Simulation summary

MoPt3Zn2 (space group P4/mmm) by DFT-r2SCAN => shear modulus 92.9 GPa, Young's modulus 244 GPa, Poisson ratio 0.32, density 15.5 g/cm³, hydrostatic bulk modulus 220 GPa, universal anisotropy index 0.59